r2SCAN+rVV10 gives Sc5ZrSb6 [C2/m] an enthalpy of formation of -1.07 eV atom⁻¹.